| formula | space group | case | method | unrelaxed separation energy at an opening displacement of 1.05 Å [J/m2] | unrelaxed separation energy at an opening displacement of 1.4 Å [J/m2] | unrelaxed separation energy at an opening displacement of 1.9 Å [J/m2] | unrelaxed separation energy at an opening displacement of 2.6 Å [J/m2] | unrelaxed separation energy at an opening displacement of 3.6 Å [J/m2] | decohesion energy for complete rigid separation [J/m2] |
|---|---|---|---|---|---|---|---|---|---|
| cubic Al | Fm-3m | cleavage along the (211) plane, interlayer spacing 0.81 Å at the cleavage plane | r2SCAN | 1.187 | 1.492 | 1.789 | 2.031 | 2.181 | 2.241 |